Crystal	Symmetry	Case	Theory	Remark	Result
Ta4Cr7Mo	No. 20	intermediate defect pair	MS2	-	density of states within about 0.4 eV of the Fermi level 0.961 states/eV per atom
RuO2	P42/mnm	C substituting for O, 1 in 16	MS2	-	density of states within about 0.4 eV of the Fermi level 0.522 states/eV per atom
H2FePO5	No. 15	Ni on the Fe site, sublattice concentration 1/4	DFT (PBEsol)	not the ground state; doubtful: the cell isn't fully relaxed	net spin moment of the cell 16 μB; largest spin moment on one atom 3.893 μB
Hf4FePt	No. 124	Ni on the Fe site, sublattice concentration 1/4	MACE-MPA-0 (machine-learned potential)	-	substitution energy -0.24 eV
FeCo5	No. 189	-	BEEF-vdW	-	density of states within about 0.4 eV of the Fermi level 1.118 states/eV per atom; spin polarisation near the Fermi level -63.12 %; largest spin moment on one atom 2.516 μB
SrMg2InGe	I4mm	(100) surface, 6.8 Å film	hybrid DFT (HSE06)	-	work function 3.44 eV
Ca3As2P	No. 189	neutral antisite As on the P sublattice, vs. pure elements, 36 atoms/cell	DFT (PBEsol)	-	defect formation energy 0.11 eV
K2MgC2O6	R-3m	neutral C vacancy, 44-atom cell, from the pure elements	DFT (PBEsol)	-	defect formation energy 10.22 eV
In2Al3P3Sb2	No. 160	-	DFT (r2SCAN)	doubtful: the gap is so narrow that the bands may be crossed or inverted	calculated smallest direct gap 0.048 eV
Sc2Co3Ga	P63/mmc	(10-10) surface, 8.6 Å film	r2SCAN+rVV10	-	net moment 0.67 μB/atom
SrNiAl2	No. 160	(11-20) facet, 4.2 Å thick layer	r2SCAN+rVV10	-	surface energy 1.19 J/m2
Ca4Al2N	No. 141	-	hybrid DFT (HSE06)	-	calculated band gap 0.00 eV
Ag2Al	No. 129	-	EAM (force field)	-	volume 16.8 Å³/atom
eitelite Na2MgC2O6	-	B on the C site, sublattice concentration 1/8	DFT (PBEsol)	-	substitution energy -0.59 eV
Hf3Mn2Ag	No. 123	Au on the Ag site, sublattice concentration 1/4	DFT (PBEsol)	-	substitution energy -0.92 eV
Ru2IrO6	P-3m1	(0001) surface, 8.2 Å film	hybrid DFT (HSE06)	-	work function 5.57 eV
Ca3InO	No. 194	-	DFT (LDA)	-	calculated band gap 0.00 eV
MnBiO4	No. 65	(010) facet, 6.7 Å thick layer	DFT (r2SCAN)	-	surface energy 0.81 J/m2
NaTaN2	No. 122	neutral native Ta interstitial, vs. pure elements, 32 atoms/cell	optB86b-vdW	doubtful: it includes the strain energy of another functional's geometry	defect formation energy 3.73 eV
TlHBr2	I4/mcm	-	GLLB-SC	-	mean electron mass 0.36 m_e
SrAuSi	P-3m1	Ba substituting for Sr, 1 in 18	r2SCAN+SOC	-	substitution energy 0.25 eV
Fr2CrSe2	No. 72	Fe on the Cr site, sublattice concentration 1/6	DFT (PBEsol)	-	substitution energy 0.38 eV
Ba2Au2Al6Si3	No. 107	Hg on the Al site (next to 1 Al and 4 Au), sublattice concentration 1/12	r2SCAN+SOC	-	density of states within about 0.4 eV of the Fermi level 0.315 states/eV per atom
YIrSi3	No. 107	Ga on the Si site (5-fold site), sublattice concentration 1/15	DFT (r2SCAN)	-	substitution energy 0.22 eV
BaAuIn3	No. 107	(100) facet, 4.7 Å thick layer	r2SCAN+D3(BJ)	-	density of states within about 0.2 eV of the Fermi level 0.763 states/eV per atom
SrAg2RhF8	No. 10	-	N12	-	density of states within about 0.4 eV of the Fermi level 0.569 states/eV per atom; spin polarisation near the Fermi level -21.41 %; largest spin moment on one atom 0.314 μB
Cu2ZnSnSSe3	P1	Cl substituting for S, 1 in 4	optB86b-vdW	doubtful: it includes the strain energy of another functional's geometry	substitution energy 0.27 eV
InGaAsSb	No. 99	(110) facet, 16.1 Å thick layer	r2SCAN+SOC	-	work function 4.33 eV
Ag2Cu7	No. 148	Pt on the Cu site (next to 6 Ag and 6 Cu), sublattice concentration 1/28	PET-OMAD-S (machine-learned potential)	-	substitution energy -0.27 eV
Zr2NiAl8	No. 123	Co on the Ni site, sublattice concentration 1/4	hybrid DFT (HSE06)	-	substitution energy 0.44 eV
MgMoF5	No. 15	Sc on the Mg site, sublattice concentration 1/4	hybrid DFT (HSE06)	not the ground state	calculated widest gap near the Fermi level 2.137 eV; net spin moment of the cell 11 μB; largest spin moment on one atom 1.866 μB
In6NPAs4	No. 5	Fe on the In site (site 3 of 3), sublattice concentration 1/24	DFT (PBEsol)	-	substitution energy 1.37 eV